Calculated properties

1. MnFe2Co2 (space group P-1): MACE-MPA-0 (machine-learned potential) K$_0$ 152 GPa
2. Nb$_2$Si$_2$W (space group P4/mbm), (100) surface plane, 13.1 Å film: HSE06 electronic DOS in a window of about ±0.2 eV centered on the Fermi energy 0.333 states/eV per atom
3. In$_8$RhSc$_2$ (space group P4/mmm), neutral indium monovacancy (V$_{\mathrm{In}}$) (site 1 of 3), 33-atom cell, from the pure elements: SevenNet-l3i5 (machine-learned potential) formation enthalpy 0.55 eV
4. ZrNb3C2N2 (space group P4/mmm), (110) surface, 11.1 Å film: r2SCAN specific surface energy 1.37 J/m2